[r²SCAN] scandium at the Σ17 (410)[001] symmetric tilt boundary in face-centered cubic copper, solute swapped for a Cu atom 1.5 Å from the plane of the boundary, one per 0.79 nm² of boundary area (remark: this method missed its lab check): dopant or impurity segregation energy, bulk Cu substitutional site as zero (negative if trapped) = -0.29 eV